DFT results

According to r2SCAN, LiBiS2 (space group R-3m) has a quadrupole coupling size (Bi) of 45.3 MHz, a highest NQR line (Bi) of 7.55 MHz, a field gradient Vzz (S) of 0.57 ×10²¹ V/m², a field gradient's asymmetry (S) of 0.00, a quadrupole coupling size (S) of 0.959 MHz and a highest NQR line (S) of 0.479 MHz.